DFT results

With DFT-PBE, we obtain for Sc2InGaAl2N6 in C2 a computed Eg (direct) of 2.111 eV.
Calculations on Ge₉Si in I4̄m2 with GFN1-xTB (tight binding) yield a V/N of 24.1 Å^3/atom.
Calculations on CaIrO₂S in P4/mmm with AM05 yield a DOS within ~0.2 eV of EF of 0.743 states/eV per atom.
Calculations on cubic dititanium carbide with DFT-PBEsol yield a DOS within ~0.4 eV of EF of 0.541 states/eV per atom.
With HSE06@PBE, we obtain for a sheet of WSeTe (+4.8% biaxial strain in its plane) a computed energy gap of 1.01 eV.
Calculations on TaNbS₅ in Cmcm with DFT-PBE yield a computed energy gap of 0.00 eV.
Calculations on Al₄PAs₃ in Pmm2 with RPBE yield a me* of 0.32 mₑ.
Calculations on vanadium monoxide in R3̄m (+1% uniaxial strain along [0001], other dimensions held) with DFT-PBE yield a total magnetic moment per atom of 0.00 μ_B/atom.
With DFT-PBEsol, we obtain for CsRbPt₃S₄ in Cmcm an enthalpy of formation of -0.76 eV per atom.
Calculations on lithium ditungstate in P1̄ (+1% biaxial strain in the (001) plane) with PET-OMat-S (machine-learned potential) yield a ΔE vs. the undeformed cell of 1.008 meV atom⁻¹ and an avg. in-plane stress (+ = tension) of 1.178 GPa.
Calculations on Th₂Sn₃Bi₃ in R3̄m (+1.5% uniaxial strain along [0001]) with DFT (r2SCAN) (remark: doubtful) yield a DOS within ~0.2 eV of EF of 0.638 states/eV per atom.
Calculations on GaAlAsSb in P3m1 (+1% biaxial strain in the (0001) plane) with DFT (LDA) yield a ΔE vs. the undeformed cell of 2.257 meV atom⁻¹ and an avg. in-plane stress (+ = tension) of 1.450 GPa.
With DFT-PBEsol, we obtain for MgCdNF in P3m1 (+1.5% biaxial strain in the (0001) plane) a ΔE vs. the undeformed cell of 2.171 meV atom⁻¹ and an avg. in-plane stress (+ = tension) of 1.627 GPa.
Calculations on YAl2 in Fd-3m (-0.5% biaxial strain in the (001) plane) with PET-MAD-S 1.6 (machine-learned potential) (remark: without LO-TO splitting) yield a top zone-centre optical mode of 369 1/cm.
Calculations on ZnCdGa₄Se₈ in C2 with PET-MAD-S 1.6 (machine-learned potential) (remark: without LO-TO splitting) yield a top zone-centre optical mode of 263 1/cm.
With DFT-PBEsol, we obtain for In₃GaN₄ in P4̄3m (+1.2% biaxial strain in the (110) plane) a ρ of 6.685 g/cm3, a mean nearest-neighbor separation of 2.050 Å, a shortest Ga–neighbor distance in the first coordination shell of 1.980 Å, a longest Ga bond length in the first coordination shell of 1.990 Å and an out-of-plane strain ε⊥ for the (110) orientation of -0.876 %.